{"compound": "C₁₄H₁₆N₂O", "space_group": "No. 2", "method": "r2SCAN+rVV10", "mean Bader charge (C) [e]": 0.20, "mean Bader charge (H) [e]": 0.07, "mean Bader charge (O) [e]": -1.26, "mean Bader charge (N) [e]": -1.31}
{"compound": "ZrTl₂I₅Cl", "space_group": "No. 107", "method": "r2SCAN+rVV10", "mean Bader charge (Tl) [e]": 0.71, "mean Bader charge (Zr) [e]": 2.12, "mean Bader charge (I) [e]": -0.57, "mean Bader charge (Cl) [e]": -0.68}